At the PBEsol level, LiTl4Br3I2 [C2/m] shows a compression modulus of 14 GPa.
According to PBEsol, Zr3NbPd2 [P4/mmm] has a compression modulus of 143 GPa.
According to HSE06, hexagonal Ta2CSb [P63/mmc, #194] has a compression modulus of 202 GPa.
At the PET-OMat-S (machine-learned potential) level, tetragonal Ba2Al7Sn [P-4m2, #115] shows a compression modulus of 49 GPa.
According to PET-OMat-S (machine-learned potential), orthorhombic Cu2CdSnSe2Te2 [Fmm2, #42] has a compression modulus of 48 GPa.
According to PBEsol, TiMo2 [Fd-3m] has a compression modulus of 210 GPa.
According to PBEsol, NiCuAl [Amm2] has a compression modulus of 134 GPa.
At the PBEsol level, NbWV4 [F-43m] shows a compression modulus of 226 GPa.
According to PET-MAD-S 1.6 (machine-learned potential), MgCd3TeS3 [Cm] has a compression modulus of 53 GPa.
At the PET-OMAD-S (machine-learned potential) level, hexagonal YMgB4 [P6/mmm, #191] (superlattice with a 1 + 1 repeat) shows a compression modulus of 134 GPa.
According to r²SCAN, tetragonal BaSr4Ca [P4/mmm, #123] has a compression modulus of 12 GPa.
According to HSE06, hexagonal YGaCO [P63mc, #186] has a compression modulus of 160 GPa.
According to LDA, Tl2Ga2STe3 [P3m1] has a compression modulus of 29 GPa.
At the PBEsol level, rhombohedral Mn5Fe3 [R32, #155] shows a compression modulus of 192 GPa.
According to PET-OMAD-S (machine-learned potential), monoclinic YSi [P21/m, #11] has a compression modulus of 88 GPa.
According to PBEsol, tetragonal SrRuIrAs2 [I-4m2, #119] has a compression modulus of 93 GPa.
At the PBEsol level, cubic RuPdZnGa [F-43m, #216] shows a compression modulus of 198 GPa.
At the SevenNet-l3i5 (machine-learned potential) level, trigonal Ga3AlSbAs3 [P3m1, #156] shows a compression modulus of 54 GPa.
At the rVV10 level, trigonal Hf2SnSe4Te2 [P3m1, #156] shows a compression modulus of 31 GPa.
At the PET-MAD-S 1.6 (machine-learned potential) level, rhombohedral CsTlI2 [R3m, #160] shows a compression modulus of 12 GPa.
At the PBEsol level, tetragonal TaMoVCrC2 [P4mm, #99] shows a compression modulus of 286 GPa.
At the PET-OMat-S (machine-learned potential) level, trigonal MgHgZn2Te4 [P3m1, #156] shows a compression modulus of 37 GPa.
According to r2SCAN+rVV10, monoclinic Sn2TiTe6 [C2/m, #12] has a compression modulus of 28 GPa.
At the PET-OMat-S (machine-learned potential) level, ZrNbC2 [R3m] shows a compression modulus of 232 GPa.